Simulation summary

Within r2SCAN+rVV10, NaSbF4 (space group P21/c) is found to have an avg. Bader vol. (Na) of 8.3 Å³, an avg. Bader vol. (Sb) of 19.0 Å³ and an avg. Bader vol. (F) of 15.2 Å³. Within r2SCAN, CaPd3O6 (space group Cmmm) is found to have an avg. Bader vol. (Ca) of 11.0 Å³, an avg. Bader vol. (Pd) of 12.9 Å³ and an avg. Bader vol. (O) of 11.1 Å³. Ni6CuZn3 (space group P21/m) was studied in r2SCAN, where its avg. Bader vol. (Ni) equals 11.4 Å³, its avg. Bader vol. (Cu) equals 11.0 Å³ and its avg. Bader vol. (Zn) equals 10.9 Å³. Within r2SCAN, ScAu4 (space group I4/m) is found to have an avg. Bader vol. (Sc) of 10.1 Å³ and an avg. Bader vol. (Au) of 19.6 Å³. Within r2SCAN+rVV10, LiBa$_{2}$GaSe$_{4}$ (space group P2$_{1}$/m) is found to have an avg. Bader vol. (Li) of 3.8 Å³, an avg. Bader vol. (Ba) of 27.6 Å³, an avg. Bader vol. (Ga) of 13.9 Å³ and an avg. Bader vol. (Se) of 37.7 Å³. Within r2SCAN, LiEuMo$_{2}$O$_{8}$ (space group P2/c) is found to have an avg. Bader vol. (Li) of 3.4 Å³, an avg. Bader vol. (Eu) of 15.0 Å³, an avg. Bader vol. (Mo) of 9.0 Å³ and an avg. Bader vol. (O) of 14.1 Å³. Within r2SCAN, MnAu4 (space group I4/m) is found to have an avg. Bader vol. (Mn) of 11.1 Å³ and an avg. Bader vol. (Au) of 18.6 Å³. K$_{5}$NaI$_{6}$ (space group C2/m) was studied in r2SCAN+rVV10, where its avg. Bader vol. (K) equals 22.6 Å³, its avg. Bader vol. (Na) equals 11.1 Å³ and its avg. Bader vol. (I) equals 61.7 Å³. BaCuMnS$_{3}$ (space group Cmcm) was studied in r2SCAN, where its avg. Bader vol. (Ba) equals 25.1 Å³, its avg. Bader vol. (Cu) equals 11.9 Å³, its avg. Bader vol. (Mn) equals 10.9 Å³ and its avg. Bader vol. (S) equals 25.2 Å³. Within r2SCAN+U, low-temperature clinopyroxene LiVSi$_{2}$O$_{6}$ is found to have an avg. Bader vol. (Li) of 3.3 Å³, an avg. Bader vol. (V) of 7.9 Å³, an avg. Bader vol. (Si) of 2.7 Å³ and an avg. Bader vol. (O) of 14.4 Å³. Within r2SCAN+U, fluorite-type cobalt difluoride is found to have an avg. Bader vol. (Co) of 9.1 Å³ and an avg. Bader vol. (F) of 10.9 Å³. RbLuSe$_{2}$ (space group P6$_{3}$/mmc) was studied in r2SCAN+rVV10, where its avg. Bader vol. (Rb) equals 27.8 Å³, its avg. Bader vol. (Lu) equals 14.7 Å³ and its avg. Bader vol. (Se) equals 36.4 Å³. Ag$_{2}$Au$_{5}$ (space group C2/c) was studied in r2SCAN, where its avg. Bader vol. (Ag) equals 15.5 Å³ and its avg. Bader vol. (Au) equals 18.3 Å³. Within r2SCAN, NiPtAu2Sn6 (space group P21/c) is found to have an avg. Bader vol. (Ni) of 15.0 Å³, an avg. Bader vol. (Pt) of 24.2 Å³, an avg. Bader vol. (Au) of 24.8 Å³ and an avg. Bader vol. (Sn) of 22.3 Å³. TiVZn (space group P2$_{1}$/m) was studied in r2SCAN, where its avg. Bader vol. (Ti) equals 12.1 Å³, its avg. Bader vol. (V) equals 15.3 Å³ and its avg. Bader vol. (Zn) equals 17.4 Å³. Within r2SCAN, Au$_{7}$In$_{3}$ (space group P$\bar{3}$c1) is found to have an avg. Bader vol. (Au) of 20.3 Å³ and an avg. Bader vol. (In) of 16.5 Å³.